Simulation summary

gaseous ScCl2(SMe) (name: dichloro(methanethiolato)scandium) was studied in G0W0@ωB97X-D3(BJ)//ωB97X-D3(BJ) (remark: not checked against measurements), where its E_B of occupied level 7 (numbered from the HOMO, degenerate levels grouped) equals 13.1 eV, its E_B of occupied level 8 (numbered from the HOMO, degenerate levels grouped) equals 15.4 eV, its E_B of occupied level 9 (numbered from the HOMO, degenerate levels grouped) equals 20.1 eV, its E_B of occupied level 10 (numbered from the HOMO, degenerate levels grouped) equals 24.2 eV and its E_B of occupied level 11 (numbered from the HOMO, degenerate levels grouped) equals 24.3 eV.
Within G0W0@ωB97X-D3(BJ)//ωB97X-D3(BJ), gaseous Si(OH) (name: hydroxosilicon) (remark: not checked against measurements) is found to have an E_B of occupied level 7 (numbered from the HOMO, degenerate levels grouped) of 19.0 eV and an E_B of occupied level 8 (numbered from the HOMO, degenerate levels grouped) of 31.9 eV.
Within G0W0@ωB97X-D3(BJ)//ωB97X-D3(BJ), gaseous RuOCl (name: chlorooxoruthenium) (remark: not checked against measurements; a ground state's spin is unsure) is found to have an E_B of occupied level 7 (numbered from the HOMO, degenerate levels grouped) of 11.9 eV, an E_B of occupied level 8 (numbered from the HOMO, degenerate levels grouped) of 12.2 eV, an E_B of occupied level 9 (numbered from the HOMO, degenerate levels grouped) of 12.6 eV, an E_B of occupied level 10 (numbered from the HOMO, degenerate levels grouped) of 13.0 eV, an E_B of occupied level 11 (numbered from the HOMO, degenerate levels grouped) of 13.2 eV and an E_B of occupied level 12 (numbered from the HOMO, degenerate levels grouped) of 13.7 eV.
Within G0W0@ωB97X-D3(BJ)//ωB97X-D3(BJ), gaseous B(OEt)3 (name: triethoxyborane (TEB)) is found to have an E_B of occupied level 7 (numbered from the HOMO, degenerate levels grouped) of 14.6 eV, an E_B of occupied level 8 (numbered from the HOMO, degenerate levels grouped) of 15.3 eV, an E_B of occupied level 9 (numbered from the HOMO, degenerate levels grouped) of 15.8 eV, an E_B of occupied level 10 (numbered from the HOMO, degenerate levels grouped) of 17.2 eV and an E_B of occupied level 11 (numbered from the HOMO, degenerate levels grouped) of 17.8 eV.
Within G0W0@ωB97X-D3(BJ)//ωB97X-D3(BJ), gaseous Nb(O)Me (name: methyloxoniobium) (remark: not checked against measurements) is found to have an E_B of occupied level 7 (numbered from the HOMO, degenerate levels grouped) of 13.8 eV, an E_B of occupied level 8 (numbered from the HOMO, degenerate levels grouped) of 21.5 eV and an E_B of occupied level 9 (numbered from the HOMO, degenerate levels grouped) of 26.7 eV.
gaseous TiBr3 (name: titanium tribromide) was studied in G0W0@ωB97X-D3(BJ)//ωB97X-D3(BJ) (remark: not checked against measurements), where its E_B of occupied level 7 (numbered from the HOMO, degenerate levels grouped) equals 13.0 eV and its E_B of occupied level 8 (numbered from the HOMO, degenerate levels grouped) equals 24.1 eV.
Within G0W0@ωB97X-D3(BJ)//ωB97X-D3(BJ), gaseous Si(SiH3)3 (name: tris(silyl)silicon) (remark: not checked against measurements) is found to have an E_B of occupied level 7 (numbered from the HOMO, degenerate levels grouped) of 15.1 eV, an E_B of occupied level 8 (numbered from the HOMO, degenerate levels grouped) of 17.9 eV and an E_B of occupied level 9 (numbered from the HOMO, degenerate levels grouped) of 18.8 eV.
gaseous WH2F (name: fluorodihydridotungsten) was studied in G0W0@ωB97X-D3(BJ)//ωB97X-D3(BJ) (remark: not checked against measurements), where its E_B of occupied level 7 (numbered from the HOMO, degenerate levels grouped) equals 12.8 eV, its E_B of occupied level 8 (numbered from the HOMO, degenerate levels grouped) equals 15.2 eV, its E_B of occupied level 9 (numbered from the HOMO, degenerate levels grouped) equals 15.5 eV, its E_B of occupied level 10 (numbered from the HOMO, degenerate levels grouped) equals 16.1 eV and its E_B of occupied level 11 (numbered from the HOMO, degenerate levels grouped) equals 36.0 eV.